Simulation summary

amorphous SiO2 with 4.1 OH per nm², reaction O-H* + AlMe3 → O-AlMe2* + CH4 (AlMe3 = trimethylaluminium) at a full inhibitor layer of acetic acid (bound by AcOH + OH* → C2H3O2* + H2O; 3.4 per nm²), 1.45 nm² cell, gas at 10 Pa
functional: transition-state theory on optB88-vdW//r2SCAN+rVV10
remark: not checked against measurements; one patch of a glass that a learned potential made; the slab has a lower form; with estimated vibrations
log10 of the net rate per site in s⁻¹ at 150 °C, ignoring competing reactions: 0.7
log10 of the net rate per site in s⁻¹ at 250 °C, ignoring competing reactions: 0.6
log10 of the net rate per site in s⁻¹ at 350 °C, ignoring competing reactions: 0.2